At the r²SCAN+SOC level, a neutral W vacancy (4-fold site) in W3RhB3 (Cmcm) (42-atom cell) shows a D(E) averaged from about 0.4 eV below to about 0.4 eV above E$_F$ of 0.383 states/eV per atom.